Calculated properties

We ran ωB97M-V//ωB97X-D3(BJ) on gaseous As(OH) (name: hydroxoarsenic) and found that its As 4p contribution to the hole orbital after ionisation without geometry relaxation is 83 %, its O 2p contribution to the hole orbital after ionisation without geometry relaxation is 15 % and its rms radius of the orbital vacated by ionization without geometry relaxation is 1.5 Å. When gaseous As(iPr)Cl2 (name: dichloro(isopropyl)arsine) is calculated with ωB97M-V//ωB97X-D3(BJ), the As 4p contribution to the hole orbital after ionisation without geometry relaxation is 36 %, the Cl 3p contribution to the hole orbital after ionisation without geometry relaxation is 28 %, the C 2p contribution to the hole orbital after ionisation without geometry relaxation is 21 %, the As 4s contribution to the hole orbital after ionisation without geometry relaxation is 9 %, the H 1s contribution to the hole orbital after ionisation without geometry relaxation is 5 % and the rms radius of the orbital vacated by ionization without geometry relaxation is 2.0 Å. We ran ωB97M-V//ωB97X-D3(BJ) on gaseous AsMe3 (name: trimethylarsine) and found that its As 4p contribution to the hole orbital after ionisation without geometry relaxation is 61 %, its C 2p contribution to the hole orbital after ionisation without geometry relaxation is 14 %, its As 4s contribution to the hole orbital after ionisation without geometry relaxation is 14 %, its H 1s contribution to the hole orbital after ionisation without geometry relaxation is 10 % and its rms radius of the orbital vacated by ionization without geometry relaxation is 1.7 Å. We ran ωB97M-V//ωB97X-D3(BJ) on gaseous AsHPh (name: hydrido(phenyl)arsenic) and found that its As 4p contribution to the hole orbital after ionisation without geometry relaxation is 76 %, its C 2p contribution to the hole orbital after ionisation without geometry relaxation is 24 % and its rms radius of the orbital vacated by ionization without geometry relaxation is 2.1 Å. When gaseous AsH(SiH3) (name: hydrido(silyl)arsenic) is calculated with ωB97M-V//ωB97X-D3(BJ), the As 4p contribution to the hole orbital after ionisation without geometry relaxation is 92 %, the H 1s contribution to the hole orbital after ionisation without geometry relaxation is 6 % and the rms radius of the orbital vacated by ionization without geometry relaxation is 1.6 Å. When gaseous AsH2(CF3) (name: (trifluoromethyl)arsine) is calculated with ωB97M-V//ωB97X-D3(BJ), the As 4p contribution to the hole orbital after ionisation without geometry relaxation is 64 %, the As 4s contribution to the hole orbital after ionisation without geometry relaxation is 14 %, the F 2p contribution to the hole orbital after ionisation without geometry relaxation is 10 %, the H 1s contribution to the hole orbital after ionisation without geometry relaxation is 6 % and the rms radius of the orbital vacated by ionization without geometry relaxation is 1.6 Å.